Computed values

(100)-oriented InAlSe2 surface (space group P-1, #2), 14.8 Å thick film by DFT (LDA) → VBM depth below vacuum 5.02 eV
(100)-oriented Cu2InAlS4 surface (space group I-42m, #121), 5.4 Å thick film by WC → VBM depth below vacuum 5.01 eV
CdZn2Se3 (space group P2_1/m, #11), 2D slab, 1L nanosheet by optPBE-vdW → VBM depth below vacuum 6.16 eV
(010)-oriented BaCu2Te2 surface (space group Pnma, #62), 4.4 Å thick film by DFT-HSE06 → VBM depth below vacuum 4.40 eV
(100)-oriented Pb2SeTe surface (space group Pmmn, #59), 4.4 Å thick film by HSE12 → VBM depth below vacuum 4.93 eV
AlN (space group P42/mnm), (110) surface, 5.6 Å film by DFT (LDA) → VBM depth below vacuum 6.18 eV; vs lab value: AlN (P63mc): ionisation energy 9.5 eV (air-exposed epitaxial film, unchanged after sputter and anneal, synchrotron ARUPS)
CaPS3, selenium replacing phosphorus in a sheet, 1-in-6 replacement by N12-SX (remark: doubtful: the cell's symmetry or starting geometry may have kept it from a lower structure) → VBM depth below vacuum 6.27 eV
InGaSSe (space group P3m1, #156), 2D slab, 1L nanosheet by r²SCAN+D3(BJ) (remark: doubtful) → VBM depth below vacuum 6.13 eV
(110)-oriented Cd2OSe surface (space group I-42d, #122), 3.9 Å thick film by DFT-HSE06 → VBM depth below vacuum 6.57 eV
(100)-oriented InAlBP3 surface (space group Pmn2_1, #31), 11.1 Å thick film by DFT-HSE06 → VBM depth below vacuum 5.71 eV
(11-20)-oriented CaSn2Te3 surface (space group P-3m1, #164), 4.5 Å thick film by DFT (LDA) → VBM depth below vacuum 5.23 eV
(010)-oriented Ag2CdSiS3Te surface (space group Cm, #8), 11.8 Å thick film by DFT-PBEsol → VBM depth below vacuum 5.71 eV
(010)-oriented Pb5CdSe6 surface (space group C2/m, #12), 6.4 Å thick film by DFT-HSE06 → VBM depth below vacuum 4.53 eV
(110)-oriented ZrPbO4 surface (space group I4_1md, #109), 12.3 Å thick film by DFT-PBEsol → VBM depth below vacuum 7.64 eV
Ba2AgAuAs2 (space group P-6m2), (11-20) surface, 6.8 Å film by DFT-r2SCAN → VBM depth below vacuum 3.63 eV
BaBi2O6 (space group Fddd), (010) surface, 4.0 Å film by optPBE-vdW → VBM depth below vacuum 6.91 eV
(100)-oriented SrAuP surface (space group Immm, #71), 8.6 Å thick film by DFT-r2SCAN → VBM depth below vacuum 3.65 eV
(11-20)-oriented BaTlAs surface (space group P3m1, #156), 11.5 Å thick film by MGGAC → VBM depth below vacuum 3.62 eV
Fr4HfTe4 (space group I-42m), (110) surface, 10.9 Å film by DFT-r2SCAN → VBM depth below vacuum 4.04 eV
(010)-oriented Rb2Pd3S4 surface (space group Fddd, #70), 5.4 Å thick film by HSE03 → VBM depth below vacuum 3.78 eV
(11-20)-oriented Ca2H3Br surface (space group P-3m1, #164), 11.6 Å thick film by DFT (LDA) → VBM depth below vacuum 3.62 eV
(010)-oriented Ba2CN2Br2 surface (space group C2/m, #12), 11.5 Å thick film by r²SCAN+SOC → VBM depth below vacuum 4.69 eV
(10-10)-oriented Cd6S2Se3Te surface (space group P31m, #157), 6.4 Å thick film by TM → VBM depth below vacuum 5.78 eV
(10-10)-oriented Fr2HCl surface (space group R-3m, #166), 8.2 Å thick film by GAM → VBM depth below vacuum 2.82 eV